Computed values

We ran PBEsol ΔSCF on r2SCAN+rVV10 geometries on a C atom (bonded to 3 H and C; one of 3 alike) of intact adsorbed tBuCOOH on bare Mo(110) (coverage 0.89 per nm²) (remark: its lab check passed, but had no case like this) and found that its core-level C 1s binding energy (from the Fermi level, calibrated to one measured line) is 284.48 eV.